Computed values

According to DD-r2SCAN, the Fe–vacancy complex (Fe_Ga–V_Ga) in GaN (total magnetic moment 3 μB for q = +1 and 2 μB for q = 0) (remark: the spin is unsure; may be a broken-symmetry spin state) has a (1+/0) donor level above the valence band of 1.04 eV and a (1+/0) donor level below the conduction band of 2.65 eV.